First-principles data

Q: What does PBEsol give for trigonal MgLaCu2Ge2 (No. 164)?
A: The enthalpy of formation is -0.51 eV per atom.

Q: What does r2SCAN give for tetragonal LuNi2Si2 (No. 139) (+1% uniaxial strain along [100])?
A: The electronic density of states near the Fermi level (within about 0.2 eV) is 0.564 states/eV per atom, the strain energy Es is 0.819 meV/atom and the σ (uniaxial, tension positive) is 1.978 GPa.

Task: estimate the HISS result for rhombohedral Re2SSeTe2 (No. 160).
Answer: net magnetic moment μ 0.34 Bohr magnetons per atom

Task: estimate the r2SCAN result for rhombohedral Hf2NiAl3 (No. 166).
Answer: electronic density of states near the Fermi level (within about 0.2 eV) 0.726 states/eV per atom, directionally averaged bare plasma frequency 3.844 eV, ωp (basal plane) 3.611 eV, intraband plasma energy for polarisation parallel to the c axis 4.274 eV, (ρλ)_avg over directions 13.78 10⁻¹⁶ Ω m² and basal-plane resistivity scaling figure of merit (ρ0λ) 15.86 10⁻¹⁶ Ω m²

Task: estimate the r2SCAN result for tetragonal SnGe3 (No. 115) (remark: metallic, and in good metals electrons carry most of the heat; the lattice part leaves out scattering by electrons, so may be too high).
Answer: wavenumber of the lowest-lying optical phonon at the Brillouin zone centre (negative if imaginary) 66.70 1/cm, lattice thermal conductivity at 300 K, averaged over x, y and z 30.46 W/m·K, in-plane (⊥ c) lattice thermal conductivity at 300 K 31.05 W/m·K, κL along the c axis at 300 K 29.28 W/m·K and mean κ_lat of the monoisotopic crystal at T = 300 K 33.42 W/m·K

Q: What does CHGNet 0.3.0 (machine-learned potential) give for tetragonal WMoSn (No. 139) (+1% biaxial strain in the (001) plane)?
A: The volume is 19.8 Å3/atom.

Q: What does HSE12 give for Sr2SbH (P4/nmm)?
A: The computed bandgap is 1.64 eV.

Task: estimate the LAK result for rhombohedral Zr2AlB6 (No. 166).
Answer: enthalpy of formation -0.63 eV per atom